At the rev-vdW-DF2//r2SCAN+rVV10 level, HF on Si(111) terminated by one Cl atom per surface Si atom (molecular adsorption, coverage 0.87 nm⁻²) (remark: not checked against measurements) shows an adsorption energy (negative if bound) of -0.13 eV.
According to RPBE-D3//r2SCAN+rVV10, BiMe3 adsorbed on α-cristobalite SiO2(101) with 4.9 single silanols per nm² (molecular adsorption, coverage 0.61 nm⁻²) (remark: the same calculation in r2SCAN+rVV10 missed its lab check) has an adsorption energy (negative if bound) of -0.46 eV.
At the RPA@PBEsol//r2SCAN+rVV10 level, SiH4 adsorbed at the bare (010) face of β-Ga2O3 (molecular adsorption, coverage 0.73 nm⁻²) (remark: not checked against measurements; partly dissociated, with a bond stretched by over 18%; the surface is metastable, as it has a lower form; at best metastable, as a reacted form is lower in r2SCAN+rVV10) shows an adsorption energy (negative if bound) of -1.07 eV.
At the RPBE-D3//r2SCAN+rVV10 level, HNEt2 adsorbed on bare α-Al2O3(0001) (molecular adsorption, coverage 0.73 nm⁻²) shows an adsorption energy (negative if bound) of -2.14 eV.
According to HSE06-D3//r2SCAN+rVV10, SiH4 adsorbed on Si0.5Ge0.5(100) with OH on the Si and H on the Ge of each dimer, on alternate sides of the row (molecular adsorption, coverage 0.82 nm⁻²) (remark: not checked against measurements; one random arrangement of the alloy) has an adsorption energy (negative if bound) of -0.37 eV.
At the RPBE-D3//r2SCAN+rVV10 level, Mo(C6H6)2 adsorbed on hydroxylated anatase TiO2(001), with 4.7 terminal OH per nm² (coverage 0.78 per nm², intact) (remark: not checked against measurements; the gap nearly closes, so it's sensitive to the cell and method; the real surface's reconstruction is left out) shows an adsorption energy (negative if bound) of -1.33 eV.
At the RPBE//rev-vdW-DF2 level, CH3CHNCH3/RuAl(100) (Al-terminated) (remark: the same calculation in rev-vdW-DF2 missed its lab check) shows an adsorption energy E_ads (negative = bound) of -0.52 eV and an energy of formation from CH4(g), NH3(g) and H2(g) of 3.29 eV.
According to rev-vdW-DF2, Mo(CH2CHCH2)Cp(CO)2 adsorbed on Mo(110) precovered with 1.7 (Cp) per nm² (simulation cell of 1.75 nm² in the surface plane) (remark: this method missed its lab check on clean surfaces; an adsorbed state may be short-lived) has an adsorption energy E_ads (negative = bound) of -5.06 eV.